Ge$_3$SiO$_8$ [P3$_2$21], (20$\bar{2}$1)-oriented surface, outermost layer O, subsurface 3 O
functional: r2SCAN
energy of occupied surface states above the valence band maximum: 1.66 eV
empty surface state depth below E$_C$: 0.24 eV
half the trace of the surface stress tensor (tensile positive): 1.7 N/m

BaCa$_2$Si$_3$O$_9$ [P$\bar{1}$], barium-site potassium (KBa)
functional: r2SCAN with HSE06 band edges
remark: further charges may be stable
photoluminescence linewidth at 300 K for recombination of a conduction-band electron with the defect in charge state 0: 0.82 eV

CuHg$_2$GaTe$_4$ [I$\bar{4}$], (110)-oriented surface, outermost layer Te, subsurface CuHg
functional: r2SCAN+rVV10
E$_{vac}$ − E$_F$: 4.92 eV

EuAuIn$_4$ [Cmcm], (010)-oriented surface, outermost layer 2 In, subsurface In and, on the other side, outermost layer In, subsurface Eu
functional: r2SCAN
average surface formation energy: 0.72 J m-2
mean surface stress (f$_{xx}$ + f$_{yy}$)/2 (tension positive): 0.9 N/m

TiNb4In [Cmmm], (110) surface, ending in half a plane of In over Nb
functional: r2SCAN
Δz of surface In (positive away from the slab center): -0.01 angstrom

ScTiRu$_2$ [Fm$\bar{3}$m], (111)-oriented surface, outermost layer a half layer of Ru, subsurface Ti and, on the other side, outermost layer a half layer of Ru, subsurface Sc
functional: r2SCAN
average surface formation energy: 2.57 J m-2
mean surface stress (f$_{xx}$ + f$_{yy}$)/2 (tension positive): 2.0 N/m

Ni$_4$Al$_3$Ge [R3], (11$\bar{2}$0)-oriented surface, outermost layer Al, subsurface NiGe
functional: r2SCAN
E$_{vac}$ − E$_F$: 4.67 eV

chalcopyrite AgGaSe$_2$ [I$\bar{4}$2d], gallium-site silicon (SiGa), in the growth limit that most favours this defect
functional: r2SCAN+rVV10 with HSE06 band edges
E$_{form}$ (E$_F$ at midgap): 0.44 eV

tetragonal double perovskite Ba$_2$YTaO$_6$, tantalum-site tungsten (WTa)
functional: HSE06
donor level (+/0) above E$_v$: 3.73 eV
donor ionization energy (+/0): 1.34 eV
acceptor ionization energy (0/-): 4.25 eV
acceptor level (0/-) below E$_c$: 0.82 eV
double acceptor level (-/2-) above E$_v$: 4.80 eV
double acceptor level (-/2-) below E$_c$: 0.26 eV

Cu$_2$CdGeTeSe$_3$ [Cm], hydrogen in an interstitial position (H$_\text{i}$), in the growth limit that most favours this defect
functional: r2SCAN+rVV10 with HSE06 band edges
E$_{form}$ (E$_F$ at midgap): 1.62 eV

LaIn$_{0.5}$Sc$_{0.5}$O$_3$ [Pnma], substitutionally disordered alloy
functional: r2SCAN
mean nearest-neighbor In–O bond distance: 2.16 angstrom
mean nearest-neighbor Sc–O bond distance: 2.11 angstrom

ZnSn0.25Ge0.75P2 [I-42d], random alloy
functional: HSE06
E$_c$(k) − E$_{VBM}$ at zone-boundary k = (0.5, 0.5, 0): 1.95 eV
band gap from the valence band maximum to the conduction band edge near k = (0, 0, 0.66): 2.11 eV